Crystal; Space group; Functional; Remark; Highest zone-center phonon frequency [cm⁻¹]
AlPd₈Fe₂; C2/m, monoclinic; PBEsol; without LO-TO splitting; 266
Pd₄Cr; I4/m, tetragonal; PBEsol; "not the ground state; without LO-TO splitting"; 219
Ni₆PdCo₅; Cmmm, orthorhombic; PET-OMat-S (machine-learned potential); without LO-TO splitting; 267
PtTa; P4/nmm, tetragonal; EAM (force field); "doubtful: it relaxed to a cell whose proportions differ from the given one's by over 8%; without LO-TO splitting"; 144
NiCo₂Ta; R3̄m, rhombohedral; PBEsol; without LO-TO splitting; 300
Co₄LaCaGe₄; P4/mmm, tetragonal; PBEsol; without LO-TO splitting; 299
AlAu₅Pd₆; Immm, orthorhombic; PBEsol; without LO-TO splitting; 260
InRh₂Y₃; P4/mmm, tetragonal; PET-MAD-S 1.6 (machine-learned potential); without LO-TO splitting; 190
GaNiTa; P6̄2m, hexagonal; PBEsol; without LO-TO splitting; 292
InPd₂; C2/m, monoclinic; PET-OMAD-S (machine-learned potential); without LO-TO splitting; 197
GaCo₅Mn₆; Cmmm, orthorhombic; PBEsol; without LO-TO splitting; 319
Ag₃BaSb₂; C2/m, monoclinic; PBEsol; without LO-TO splitting; 162
MoTiSi; P6̄2m, hexagonal; PET-OMat-S (machine-learned potential); without LO-TO splitting; 439
Ca3Au4Ge2; C2/m; PBEsol; without LO-TO splitting; 224
Al₃Cu₂Ni₃; P1̄, triclinic; PBEsol; without LO-TO splitting; 375
Ni₃Co₃Fe; R3m, rhombohedral; PBEsol; without LO-TO splitting; 295
Ga₂Ni₂Sr; Fddd, orthorhombic; PBEsol; without LO-TO splitting; 280
InCuNi₂; I4̄m2, tetragonal; PET-OMat-S (machine-learned potential); without LO-TO splitting; 233
K4PdAs2; R-3m; PET-OMAD-S (machine-learned potential); without LO-TO splitting; 288
SnAlZn₂Ba; I4mm, tetragonal; PBEsol; without LO-TO splitting; 256
PdBaGe; P2₁3, cubic; PET-OMat-S (machine-learned potential); without LO-TO splitting; 216
MoCrCN; P3̄m1, trigonal; PBEsol; without LO-TO splitting; 734
Al₄Co₂Ru₃Ta; Amm2, orthorhombic; PET-OMat-S (machine-learned potential); without LO-TO splitting; 373
MnWTa₂; Pmma, orthorhombic; MACE-MPA-0 (machine-learned potential); without LO-TO splitting; 263